First-principles data

When TiTaGe2Si2 (space group C2) is calculated with DFT (PBEsol), the volume is 14.9 Å³/atom.
When the Ta3Nb (010) surface (space group Cmmm) (7.1 Å thick film) is calculated with DFT (PBE), the N(E) within ~0.2 eV of E_F is 1.347 states/eV per atom.
When the PtNiSi (11-20) surface (space group P3m1) (7.8 Å thick film) is calculated with DFT (PBE), the surface energy γ is 1.67 J/m².
When the (110) surface of SnSiO4 (space group C2221) (5.1 Å film) is calculated with PW91, the calculated electronic band gap is 2.65 eV.